With r2SCAN, we obtain for Ca₄RuAg [C2/c] a ⟨V_Bader⟩(Ca) of 19.1 Å3, a ⟨V_Bader⟩(Ru) of 44.6 Å3 and a ⟨V_Bader⟩(Ag) of 54.3 Å3.
With r²SCAN+rVV10, we obtain for Al7Te10 [R32] a ⟨V_Bader⟩(Al) of 8.9 Å3 and a ⟨V_Bader⟩(Te) of 47.9 Å3.